Computed values

We ran HSE on the F_N defect in YAl3N4 (space group Cm, no. 8) (chemically ordered alloy, 2a site, 4 Al neighbors, mean bond length 2.02 Å, elemental reservoirs) (remark: not checked against measurements) and found that its formation energy with the Fermi level at midgap is -2.99 eV, its q minimizing the formation energy E_f(q) at EF = Eg/2 above the VBM is 2 e and its ΔEf(q = +2) with the Fermi energy at the VBM is -6.73 eV.